Q: What does HSE06 give for Nb2IrCu (P4/mmm) (remark: doubtful: it includes the strain energy of another functional's geometry)?
A: The enthalpy of formation is -0.23 eV atom⁻¹.

Q: What does HSE06 give for Mg2Ge4S3Se3 (Cm)?
A: The enthalpy of formation is -0.55 eV atom⁻¹.